Calculated properties

Calculations on brookite TiO2 in Pbca (+2.4% biaxial strain in the (001) plane) with PBEsol yield a mean biaxial stress (tension positive) of 7.253 GPa. With PBE, we obtain for trigonal ordered Ge0.9375Si0.0625 in P3m1 ((0001) plane strained biaxially by -1.2%) a mean biaxial stress (tension positive) of -1.883 GPa.